{"formula": "4H-CSi", "case": "pair made of a substitutional phosphorus impurity at the carbon site and a substitutional vanadium impurity at the silicon site, 4H polytype, charge 0, spin 1, on the quasi-cubic site of C and the quasi-cubic site of Si, about C3v symmetry, nucleus: C with 3 Si at 1.84 Å and 1 V at 1.99 Å, 1.99 Å from the atom with the most spin, mean of 3 alike", "xc": "DD-PBE0 on HSE06 geometries", "isotropic HFCC for ¹³C [MHz]": -9.61, "anisotropic ¹³C HFC A_aniso (A∥ = A_iso + 2A_aniso) [MHz]": 1.53, "atomic spin population (Voronoi partitioning) [electrons]": 0.010}
{"formula": "C", "sg": "Fd-3m", "case": "B on C's site next to Sn on C's site, charge 0, spin 1/2, about C3v symmetry, nucleus: C with 1 B at 1.54 Å, 3 C at 1.54 to 1.55 Å and 1 Sn at 2.56 Å, 1.54 Å from the atom with the most spin, mean of 3 alike", "xc": "DFT-HSE06", "isotropic HFCC for ¹³C [MHz]": -6.55, "anisotropic ¹³C HFC A_aniso (A∥ = A_iso + 2A_aniso) [MHz]": 4.10, "atomic spin population (Voronoi partitioning) [electrons]": 0.029, "site-projected net spin of s character (PAW sphere) [electrons]": -0.001, "p-projected spin magnetization within the atom's PAW sphere [electrons]": 0.012}